crystal; space group; case; theory; conduction-band effective mass [mₑ]
BaSrTi2O6; Pmm2; 2 + 2 superlattice; PBEsol; 0.62